- clean InSb(110), neutral Al atom on In's site, 1.80 nm² cell: r2SCAN+rVV10 mean length of the Al atom's bonds to the host (in the top atomic layer) 2.65 Å, mean length of the Al atom's bonds to the host (in the second atomic layer) 2.70 Å, mean length of the Al atom's bonds to the host (in the third atomic layer) 2.69 Å, mean length of the Al atom's bonds to the host (in the fourth atomic layer) 2.69 Å, mean length of the Al atom's bonds to the host (in the sixth atomic layer) 2.70 Å